Formula & Space group & System & Functional & Remark & Result & expt. \\
\hline
Pb$_5$S$_4$Se & I-4m2 & - & DFT (PBEsol) & doubtful & harmonic mean of the directional hole effective masses 0.593 m₀ & - \\
beta-trisilicon tetranitride & - & under uniaxial strain of +1.5% in the [0001] direction & mBJ & - & harmonic mean of the directional hole effective masses 1.169 m₀ & - \\
HgMgS$_2$ & P-4m2 & - & DFT-LDA & - & harmonic mean of the directional hole effective masses 0.297 m₀ & - \\
InSc$_3$N$_4$ & C2/m & - & DFT (r2SCAN) & - & harmonic mean of the directional hole effective masses 0.666 m₀ & - \\
ScZnInO4 & R3m & - & DFT (r2SCAN) & - & harmonic mean of the directional hole effective masses 1.905 m₀ & - \\
SnPTe$_3$ & P2$_1$/c & - & PW91 & - & harmonic mean of the directional hole effective masses 1.215 m₀ & - \\
MgGa$_2$Se$_4$ (magnesium gallium selenide) & I-42m & - & DFT (PBEsol) & - & harmonic mean of the directional hole effective masses 0.683 m₀ & - \\
B$_6$N$_5$P & Cm & biaxial ε$_∥$ = -1.2%, (001) plane & GFN1-xTB (tight binding) & doubtful & harmonic mean of the directional hole effective masses 0.585 m₀ & - \\
AlInAs$_2$ & F-43m & - & DFT (PBEsol) & - & harmonic mean of the directional hole effective masses 0.117 m₀ & - \\
B2Te5 & I4/m & - & DFT (PBEsol) & - & harmonic mean of the directional hole effective masses 0.302 m₀; Voigt–Reuss–Hill shear modulus 25.22 GPa; isotropic Young's modulus in the Voigt–Reuss–Hill (VRH) scheme 58.05 GPa; elastic stiffness constant C$_{11}$ 60.73 GPa; elastic stiffness constant C$_{12}$ -4.93 GPa & - \\
MoW$_3$Se$_6$Te$_2$ & Pm & -2.4% biaxial (001) strain at constant perpendicular cell length & DFT (PBE) & doubtful & harmonic mean of the directional hole effective masses 0.590 m₀ & - \\
GeSi$_3$O$_8$ & C2 & under uniaxial strain of -0.5% in the [010] direction & DFT (PBEsol) & doubtful & harmonic mean of the directional hole effective masses 2.342 m₀ & - \\
SnTiZn$_2$O$_6$ & R3 & - & vdW-DF2 & doubtful & harmonic mean of the directional hole effective masses 2.918 m₀ & - \\
8H-SiC & P63mc & -1.5% uniaxial strain along [0001] & DFT (r2SCAN) & - & harmonic mean of the directional hole effective masses 0.498 m₀; energy relative to the unstrained structure 4.198 meV/atom; σ$_{uniaxial}$ (tensile > 0) -8.742 GPa & SiC (6H, P63mc): hole mass 1 m_e (p-type, Hall measurements) \\
Ta$_2$ScYO$_8$ & P2 & +1.6% biaxial (001) strain at constant perpendicular cell length & AM05 & doubtful & harmonic mean of the directional hole effective masses 2.173 m₀ & - \\
AgLi$_5$O$_2$S & P4/mmm & under uniaxial strain of +1.5% in the [100] direction & DFT (PBE) & - & harmonic mean of the directional hole effective masses 1.140 m₀ & - \\
TiPbO$_4$ & Cmmm & biaxial ε$_∥$ = +2.4%, (001) plane & DFT (PBEsol) & - & harmonic mean of the directional hole effective masses 1.845 m₀ & - \\
Cu$_3$AuO$_2$ & R-3m & under 2.5 GPa & r²SCAN+D3(BJ) & - & harmonic mean of the directional hole effective masses 0.443 m₀ & - \\
WHfO$_5$ & I4mm & - & DFT (PBE) & doubtful & harmonic mean of the directional hole effective masses 1.640 m₀ & - \\
thortveitite-type In2Ge2O7 & C2/m & +1% uniaxial strain along [010] & rev-vdW-DF2 & - & harmonic mean of the directional hole effective masses 1.322 m₀ & - \\
ZnCaAsI & Pmm2 & - & DFT (PBE) & doubtful & harmonic mean of the directional hole effective masses 1.779 m₀ & - \\
MoWCd$_2$O$_8$ & P2 & under uniaxial strain of -1.2% in the [001] direction & PBE+rVV10L & doubtful & harmonic mean of the directional hole effective masses 1.132 m₀ & - \\
PbLa$_2$S$_4$ & I-42d & under uniaxial strain of -3% in the [110] direction & DFT (PBE) & - & harmonic mean of the directional hole effective masses 0.770 m₀; energy relative to the unstrained structure 3.719 meV/atom; σ$_{uniaxial}$ (tensile > 0) -1.600 GPa & - \\
Al$_2$LuLaO$_6$ & I-42m & biaxial ε$_∥$ = +3%, (001) plane & DFT (PBE) & doubtful & harmonic mean of the directional hole effective masses 2.518 m₀ & - \\
GaYPbO$_4$ & I4mm & - & DFT (PBEsol) & doubtful: it relaxed to a cell whose proportions differ from the given one's by over 8% & harmonic mean of the directional hole effective masses 0.745 m₀ & - \\
SnZnCs$_6$S$_6$ & Cm & +2.4% biaxial (100) strain at constant perpendicular cell length & DFT (PBEsol) & doubtful & harmonic mean of the directional hole effective masses 6.668 m₀ & - \\
AlGa$_2$B$_3$N$_6$ & R3 & under 6 GPa & r²SCAN+rVV10 & doubtful: the result may have an error that comes from the set-up or the analysis & harmonic mean of the directional hole effective masses 0.903 m₀ & - \\
TiHfSn$_2$O$_6$ & Amm2 & - & PBEsol+U & - & harmonic mean of the directional hole effective masses 0.499 m₀ & - \\
tetragonal Ruddlesden-Popper Hf$_2$Sr$_3$O$_7$ & I4/mmm & under uniaxial strain of +2% in the [110] direction & DFT (PBEsol) & - & harmonic mean of the directional hole effective masses 1.374 m₀; energy relative to the unstrained structure 3.370 meV/atom; σ$_{uniaxial}$ (tensile > 0) 3.867 GPa & - \\
A-type Y2O3 & P-3m1 & - & DFT (PBEsol) & - & harmonic mean of the directional hole effective masses 0.870 m₀ & - \\
Pb$_3$TiO$_6$ & P4/mmm & - & DFT (PBEsol) & doubtful: the gap is so narrow that the bands may be inverted & harmonic mean of the directional hole effective masses 0.576 m₀ & - \\
TiSiO4 & P63 & on the lattice of GeSiO4 & DFT (PBEsol) & - & harmonic mean of the directional hole effective masses 2.132 m₀ & - \\